Calculated properties

With r²SCAN+U, we obtain for Cu2NiO4 (space group C2/c) a magnetic moment of 0.00 μ_B/atom. With time-dependent r²SCAN, we obtain for full-Heusler Co2TiSi a main peak position of the TDDFT energy-loss function of 21.3 eV. Calculations on Hf3Ge2 (space group P4/mbm) with r²SCAN yield a square root of the Fermi-surface average of v_F² of 3.74 10⁵ m/s, a plasma frequency along the a axis of 3.30 eV, an unscreened plasma frequency along b of 3.30 eV and an unscreened plasma frequency along c of 3.75 eV. With r²SCAN+rVV10, we obtain for Zr3In (space group P4/mmm) a ρ of 7.09 g/cm^3, a ΔE vs. competing phases of 108 meV per atom, a cohesive energy (E_coh) of 5.35 eV/atom and a density of states at the Fermi level of 0.91 per eV per atom. Calculations on SrMnBiF (space group P4/nmm) with HSE06 with independent particles, at long wavelengths yield a long-wavelength birefringence in the independent-particle approximation with HSE06 bands of 0.232 and a static refractive index (HSE06, independent-particle approximation) of 2.82. Calculations on SrP3 (space group C2/m) with r²SCAN+rVV10 yield a magnetic moment of 0.00 μ_B/atom. With r²SCAN, we obtain for ScRuZn2 (space group Fm-3m) an atomic volume of 15.1 Å³/atom. With GGA-PBEsol, we obtain for Cu2Ni3Se8 (space group C2/m) a formation energy from the elements of -0.24 eV/atom. Calculations on SrAu2O4 (space group I4_1/a) with HSE yield a calculated band-gap energy of 3.26 eV. With r²SCAN, we obtain for a (210)-oriented NbRhSb surface (space group Pnma) a surface formation energy of 1.31 J m-2. Calculations on a (102)-oriented defect chalcopyrite HgGa2Se4 surface (space group I-4) with r²SCAN yield a surface formation energy of 0.43 J m-2. With r²SCAN, we obtain for a (101)-oriented SrZrO3 surface (space group Cmcm) a surface formation energy of 1.32 J m-2.